{"formula": "amorphous oxide with a metal composition of In:Ga:Zn = 3:1:2", "case": "O atom (bonded to 3 In and 1 Ga; 3.83 Å from the defect) at an O vacancy holding two H (charge 0; as two H on metals; the missing O was bonded to 1 In and 2 Zn; nearest metals Zn at 2.0 Å, In at 2.0 Å, Zn at 2.3 Å, In at 3.2 Å and Ga at 3.5 Å)", "xc": "LAK on r2SCAN geometries", "remark": "such values missed their lab check; a learned potential made the glass; the sign means little, as η is near 1", "quadrupole coupling C_Q of ¹⁷O [MHz]": -2.61}
{"formula": "F diffusion along the Σ3 (112)[1-10] symmetric tilt grain boundary in bcc Mo", "xc": "PBEsol", "remark": "the same calculation in r2SCAN missed its lab check", "segregation energy from its most stable site in bulk Mo (negative if bound) [eV]": -0.82}
{"formula": "outward migration of oxygen at the Ir(211) stepped surface", "case": "4 O adatoms per cell (5.5 per nm²), the least tightly bound one going from its lowest-energy absorbed state 2.15–4.3 Å deep to the lowest-energy one up to 2.15 Å deep, the rest staying on the surface", "xc": "BEEF-vdW + harmonic transition-state theory on rescaled rev-vdW-DF2 geometries and vibrations", "remark": "not checked against measurements", "log10 of the rate constant in s⁻¹ (200 °C)": -7.0, "log10 of the rate constant in s⁻¹ (300 °C)": -3.5, "log10 of the rate constant in s⁻¹ (400 °C)": -1.0}
{"formula": "rutile GeO2", "sg": "P42/mnm", "case": "Mn on Ge's site, charge 0, spin 3/2, about D2h symmetry, nucleus: O with 2 Ge at 1.87 to 1.91 Å and 1 Mn at 1.88 Å, 1.88 Å from the atom with the most spin, mean of 4 alike", "xc": "HSE06", "principal ¹⁷O hyperfine value (smallest in size) [MHz]": 0.84, "principal ¹⁷O hyperfine value (middle in size) [MHz]": -5.45, "principal ¹⁷O hyperfine value (largest in size) [MHz]": 7.05, "core-polarization part of the isotropic ¹⁷O hyperfine coupling [MHz]": 0.02}
{"formula": "wurtzite GaN", "sg": "P63mc", "case": "Mg on Ga's site next to S on N's site, in its lowest form at each charge", "xc": "HSE06", "remark": "not checked against measurements", "lowest principal value of the elastic dipole (positive if it expands the crystal) (charge 0) [eV]": 15.0, "middle principal value of the elastic dipole (positive if it expands the crystal) (charge 0) [eV]": 19.1, "highest principal value of the elastic dipole (positive if it expands the crystal) (charge 0) [eV]": 19.1}
{"formula": "In-substituted GaN in the layered hexagonal phase, kept flat, with In at 16.7% cation-site occupancy", "case": "epitaxially strained to the (0001) plane of the wurtzite phase at +2% biaxial strain, single Ga40In8N48 SQS", "xc": "HSE06 on r2SCAN+rVV10 geometries", "remark": "not checked against measurements", "energy relative to the wurtzite film [meV per formula unit]": 463.5}
{"formula": "the reaction W(CO)6(g) + 6 CH3OH(g) → W(s) + 12 HCHO(g)", "xc": "RPBE//rev-vdW-DF2", "remark": "this method missed its lab check, putting depositions too far uphill", "electronic reaction energy [eV]": 8.80, "reaction free energy with each gas at 1 bar (200 °C) [eV]": 4.49, "reaction free energy with each gas at 1 bar (300 °C) [eV]": 3.79, "reaction free energy with each gas at 1 bar (400 °C) [eV]": 3.09}
{"formula": "A-type La2O3", "case": "point defect Sn_La, total magnetization (μB): 0 for q = +1, 1 for q = 0, metastable minimum for q = +1", "xc": "DD-r2SCAN + one-dimensional multiphonon theory with HSE06 coupling", "remark": "one charge is never the lowest (negative U); from an extrapolated curve; other routes probably dominate; such values missed their lab check badly, and real capture can be far faster", "direct multiphonon capture cross-section at 300 K (electron capture at charge +1) [cm²]": 2.2e-19}
{"formula": "substitutional C on the Si site near the SiO2/4H-SiC(1-100) interface", "case": "0.3 Å from interface 1 in a-SiO2, coordinated by 1 C and 3 O", "xc": "HSE06", "remark": "one site in one model; one charge is only metastable; this method missed its lab check", "transition level above valence band of amorphous SiO2 (+2/0) [eV]": 1.66, "transition level below conduction band of amorphous SiO2 (+2/0) [eV]": 5.81, "transition level above valence band of 4H-SiC (+1/0) [eV]": -0.55, "transition level below conduction band of 4H-SiC (+1/0) [eV]": 3.69, "transition level above valence band of amorphous SiO2 (+1/0) [eV]": 1.60, "transition level below conduction band of amorphous SiO2 (+1/0) [eV]": 5.87}
{"formula": "solid Sm(C2H12B2N)3(thf) (C2H12B2N has SMILES [BH3-][N+]([BH3-])(C)C)", "case": "molecular crystal, space group Pca21, 8 formula units per primitive cell", "xc": "rev-vdW-DF2", "mean Sm-O bond length [Å]": 2.486, "mean Sm-B bond length [Å]": 2.833, "shortest intermolecular H-H contact [Å]": 1.90, "shortest intermolecular C-H contact [Å]": 2.70, "shortest intermolecular B-H contact [Å]": 2.89}
{"formula": "Li/Ta co-doped zinc-blende GaN (16.7% Li and 16.7% Ta, as fractions of cation sites)", "case": "relaxed lattice parameters and positions (zero stress), one Ga32Li8Ta8N48 SQS, no configurational averaging", "xc": "r2SCAN", "remark": "not checked against measurements", "energy relative to the wurtzite phase [meV per formula unit]": -25.5}
{"formula": "La,H-codoped polar orthorhombic HfO2 (Pca2₁) with La on 3.12% of cation sites and H on 1.56% of anion sites", "case": "fully relaxed, one Hf31LaO63H SQS, lowest unconstrained polarization switching pathway found for 32 f.u.", "xc": "PBEsol", "remark": "not checked against measurements", "switching barrier [meV per formula unit]": 59.1}
{"formula": "4H-SiC", "case": "silicon-site vanadium adjacent to carbon-site fluorine, 4H polytype, charge -1, spin 3/2, on the hexagonal site of Si and the quasi-cubic site of C, about Cs symmetry, nucleus: Si with 3 C at 1.86 to 1.93 Å, 2.77 Å from the atom with the most spin, mean of 2 alike", "xc": "HSE06", "remark": "the isotropic part lacks core polarization", "principal ²⁹Si hyperfine value (smallest in size) [MHz]": -32.5, "principal ²⁹Si hyperfine value (middle in size) [MHz]": -33.9, "principal ²⁹Si hyperfine value (largest in size) [MHz]": -52.6}
{"formula": "C", "sg": "#227", "case": "point defect Hg_C, charge 0, spin 1, about C2v symmetry, nucleus: C with 4 C at 1.51 to 1.55 Å, 4.61 Å from the atom with the most spin, mean of 4 alike", "xc": "r2SCAN on HSE06 geometries", "remark": "in a test radical the isotropic part was over 25% off the all-electron value", "isotropic ¹³C hyperfine coupling a [MHz]": 9.61, "axial ¹³C hyperfine coupling b (A∥ = a + 2b) [MHz]": 1.28}
{"formula": "cubic Y2O3", "case": "Ge_Y-Ge_Y pair, charge +1, spin 1/2, on the Y site with 6 O at a mean 2.28 Å and the Y site with 6 O at a mean 2.28 Å, about C1 symmetry, nucleus: O with 1 Ge at 1.85 Å and 3 Y at 2.36 to 2.47 Å, 1.85 Å from the atom with the most spin", "xc": "HSE06", "remark": "this charge is never the stable one", "principal ¹⁷O hyperfine value (smallest in size) [MHz]": -22.3, "principal ¹⁷O hyperfine value (middle in size) [MHz]": -22.5, "principal ¹⁷O hyperfine value (largest in size) [MHz]": -52.2, "core-polarization part of the isotropic ¹⁷O hyperfine coupling [MHz]": 7.48}
{"formula": "Al(111) (clean surface)", "case": "O atom (in C4H10AlO; bonded to C and Al, and to Al of the surface) of the adsorbed product of the step AlMe2(OiPr) → AlMe(OiPr)* + Me*, adsorption density 0.91 nm⁻²", "xc": "PBEsol ΔSCF on r2SCAN+rVV10 geometries", "remark": "its lab check passed, but had no case like this; the product may have lower forms", "core-level O 1s binding energy (from the Fermi level, calibrated to one measured line) [eV]": 532.35}
{"formula": "(-111)-oriented monoclinic HfO2 with a bare surface", "case": "band of the Hf-F stretch of F bonded to Hf and Mo (mixed with the Hf-F stretch of F bonded to two Hf; the 3rd highest in wavenumber of 3 such; one mode per cell) at the reacting site after the step MoF6 → MoF5* + F*, cell area 1.3 nm²", "xc": "PBEsol", "remark": "other bonds also changed, which the equation doesn't show; the product may have lower forms", "mean length of the stretching bonds [Å]": 2.083}
{"formula": "B-Nb2O5", "sg": "C2/c", "case": "interstitial W", "xc": "HSE06", "remark": "a lower state may be missing; an unsure finite-size correction; a charge may not be stable; the guest may have taken a host atom's site; this method missed its lab check on levels", "emission width at 300 K (hole capture at charge +5) [eV]": 0.79}
{"formula": "diamond cubic Si", "sg": "Fd-3m", "case": "S on Si's site next to Sb on Si's site, charge 0, spin 1/2, about C3v symmetry, nucleus: Si with 4 Si at 2.35 to 2.36 Å, 3.86 Å from the atom with the most spin, mean of 3 alike", "xc": "DD-PBE0 on HSE06 geometries", "remark": "the cell is far too small for this state; the isotropic part lacks core polarization", "isotropic ²⁹Si hyperfine coupling a [MHz]": -17.2, "axial ²⁹Si hyperfine coupling b (A∥ = a + 2b) [MHz]": -0.68}
{"formula": "Ti2AlC", "sg": "P63/mmc", "case": "Zn on Al's site", "xc": "r2SCAN", "remark": "not checked against measurements", "solution energy (against bulk Zn and bulk Al) [eV]": 0.72}
{"formula": "amorphous InZnO_x (In/Zn = 2/1)", "case": "In atom (bonded to 6 O; 2.75 Å from the defect) at interstitial H (charge +1; as a hydroxyl; nearest metals Zn at 2.4 Å, Zn at 2.5 Å, Zn at 2.5 Å, In at 2.8 Å and Zn at 2.9 Å)", "xc": "HSE06 on r2SCAN geometries", "remark": "such values missed their lab check, which had only other elements; a learned potential made the glass; the sign means little, as η is near 1", "quadrupole coupling C_Q of ¹¹⁵In [MHz]": -285}
{"formula": "IrAl", "sg": "#221", "case": "freestanding 5.08-nm-thick (110)-oriented thin film, 24-atomic-layer film with current flowing along [001] at 300 K", "xc": "PBEsol on rescaled r2SCAN geometries", "remark": "not checked against measurements", "ballistic conductance per width [G₀/nm]": 25.2, "ballistic conductance per cross-sectional area [×10¹⁵ S/m²]": 0.384, "ratio to the bulk's ballistic conductance per area": 1.12, "ratio to the bulk's conductivity (at the same constant relaxation time)": 0.899}
{"formula": "wurtzite Al0.67Sc0.33N co-doped with Ca (8.33% of cation sites) and Ti (8.33% of cation sites)", "case": "no applied stress, one quasirandom Al24Sc16Ti4Ca4N48 supercell, single-domain homogeneous reversal by way of the h-BN-type structure", "xc": "HSE06 on r2SCAN+rVV10 geometries", "remark": "not checked against measurements", "switching barrier [meV per formula unit]": 59.8}
{"formula": "splitting of surface-bound RhCl3 into surface-bound RhCl2 and Cl on the Al/Rh-terminated (110) face of RhAl already carrying 7.9 CH3 adsorbates per square nanometer", "case": "surface cell area 1.01 nm²", "xc": "harmonic transition-state theory on rev-vdW-DF2", "remark": "this method missed its lab check on clean surfaces' barriers; any barrier to entering the layer is left out; may be too fast, as any rise to the separated fragments isn't counted", "log10 of the reaction probability per collision from the gas (300 °C, if the layer doesn't block it)": 0.0}